Simulation summary

Q: What does HSEsol give for NaLiTaNbO6 [R3, #146] (remark: doubtful: it includes the strain energy of another functional's geometry)?
A: The ΔH_mix relative to Li2TaNbO6 (R3) and Na2TaNbO6 (R3) is 18.44 meV/atom.